Computed values

| Compound | Symmetry | Functional | Result |
|---|---|---|---|
| Rb$_{2}$NaOsO$_{6}$ | Cc | r²SCAN | mass density 5.17 g/cc; atomization energy per atom 4.20 eV atom⁻¹ |
| La$_{4}$Mg$_{2}$NiAl$_{3}$ | Immm | r²SCAN | mass density 4.55 g/cc; energy above the convex hull of competing phases 111 meV per atom; atomization energy per atom 3.74 eV atom⁻¹; total density of states (TDOS) at E$_{F}$ 0.78 per eV per atom |
| KPd$_{2}$P$_{2}$ | I4/mmm | r²SCAN | mass density 5.95 g/cc; energy above the convex hull of competing phases 87 meV per atom; atomization energy per atom 3.65 eV atom⁻¹; total density of states (TDOS) at E$_{F}$ 0.45 per eV per atom |
| Co$_{9}$NiH$_{2}$ | R-3m | r²SCAN | mass density 8.73 g/cc; energy above the convex hull of competing phases 32 meV per atom; atomization energy per atom 4.30 eV atom⁻¹; total density of states (TDOS) at E$_{F}$ 0.57 per eV per atom |
| MnFeCrTcO$_{6}$ | R3 | r2SCAN+U | mass density 5.63 g/cc |
| Sc4Rh3Ge4 | C2/m | GGA-PBE | mass density 6.81 g/cc; energy above the convex hull of competing phases 26 meV per atom; atomization energy per atom 5.35 eV atom⁻¹; total density of states (TDOS) at E$_{F}$ 0.68 per eV per atom |
| V3S | I-42m | GGA-PBE | mass density 6.06 g/cc; energy above the convex hull of competing phases -24 meV per atom; atomization energy per atom 5.36 eV atom⁻¹; total density of states (TDOS) at E$_{F}$ 0.83 per eV per atom |
| Tm$_{2}$Pt$_{2}$In | P4/mbm | GGA-PBE | mass density 12.98 g/cc; energy above the convex hull of competing phases 16 meV per atom; total density of states (TDOS) at E$_{F}$ 0.58 per eV per atom |